Computed values

InGaZnO4 in a low-density amorphous state at 5.24 g/cm³, O atom (bonded to 1 In, 1 Ga and 1 Zn; 2.92 Å from the defect) at an O vacancy holding two H (charge 0; as two H on metals; the missing O was bonded to 1 In, 1 Ga and 1 Zn; nearest metals Ga at 1.7 Å, Zn at 1.8 Å, In at 2.7 Å, Zn at 2.8 Å and In at 3.5 Å); r2SCAN (remark: such values missed their lab check; a learned potential made the glass); quadrupole coupling C_Q of ¹⁷O 4.75 MHz; field-gradient asymmetry η 0.65